a-SiO2 with 4.1 OH/nm², etch step (*O)2Si(OH)2 + HF(g) + H2O(g) → (*O)2SiF(OH) + H2O(g) + H2O(g) (HF replacing OH, with H2O as the proton's relay), starting geometry around one Si atom: Si-O bonds of 1.60, 1.63, 1.64 and 1.64 Å, in a cell of 1.45 nm²; RPBE//r²SCAN+rVV10 (remark: not checked against measurements; one patch of a glass that a learned potential made; one site of one small amorphous model; the surface is metastable, as it has a lower form); ΔE_co-ads of the two molecules prior to reaction (negative means binding): -0.85 eV; E_rxn, isolated reactants to isolated products: -0.12 eV; reaction energy from the separated reactants to the separated products, at the best site found: -0.41 eV; energy of reaction from the isolated reactants to the adsorbed products, without desorption: -0.13 eV; combined desorption energy of the two gas-phase products: 0.01 eV